Simulation summary

We ran DFT-PBEsol on cubic SrCaSn2O6 (Fm-3m) (remark: doubtful) and found that its hole conductivity effective mass (directional harmonic mean) is 0.989 m₀.

When trigonal Hf3S4Se2 (P-3m1) (ordered P-3m1 structure with 33% unlike-atom pairs) is calculated with optB86b-vdW, the hole conductivity effective mass (directional harmonic mean) is 0.298 m₀.

When trigonal Na3LiS4 (P-3m1) (+2.4% equibiaxial strain in (0001), other strain components zero) is calculated with vdW-DF-cx (remark: doubtful), the hole conductivity effective mass (directional harmonic mean) is 1.217 m₀.

We ran DFT-PBE on tetragonal Ga4P2AsSb (I-4) (+1.6% (110) biaxial strain) and found that its hole conductivity effective mass (directional harmonic mean) is 0.118 m₀.

When rhombohedral scandium orthoaluminate (R3m) is calculated with DFT-PBE, the hole conductivity effective mass (directional harmonic mean) is 0.887 m₀, the G_VRH is 95.21 GPa, the polycrystalline Young's modulus (Hill) is 245.2 GPa, the C11 is 306.3 GPa and the C12 is 140.9 GPa. Experiment gives ScAlO3 (perovskite, Pnma) a shear modulus of 140 GPa (isotropic aggregate value).

We ran PBEsol+D3 on tetragonal CSiO4 (I4_1md) ([110] axis strained uniaxially by +1.2%) and found that its hole conductivity effective mass (directional harmonic mean) is 1.957 m₀.

We ran PBE+D3(BJ) on trigonal carborundum (P3m1) (+3% (10-10) biaxial strain) and found that its hole conductivity effective mass (directional harmonic mean) is 0.573 m₀. In experiments on unstrained SiC (phase not stated), the hole mass is 1 m_e (mean value).

We ran PBE+D3(BJ) on trigonal WMoSe2Te2 (P3m1) (at 1.5 GPa) and found that its hole conductivity effective mass (directional harmonic mean) is 0.977 m₀.

We ran DFT-PBE on monoclinic KNaH2Se2 (Pm) (in the KNaH2S2 lattice) and found that its hole conductivity effective mass (directional harmonic mean) is 0.684 m₀.

We ran DFT-PBEsol on perovskite SrTaNO2 (I4/mcm) (+1.2% biaxial strain in the (001) plane) and found that its hole conductivity effective mass (directional harmonic mean) is 0.362 m₀, its strain energy per atom is 3.870 meV atom⁻¹ and its half-trace of the in-plane stress tensor (compression negative) is 4.218 GPa.

When beta-dimagnesium diphosphate (C2/m) (-1.6% (001) biaxial strain) is calculated with PBE+D3(BJ) (remark: doubtful), the hole conductivity effective mass (directional harmonic mean) is 2.233 m₀.

When rhombohedral hafnium zirconate (R-3m) (at 1.5 GPa) is calculated with DFT-PBEsol, the hole conductivity effective mass (directional harmonic mean) is 0.703 m₀.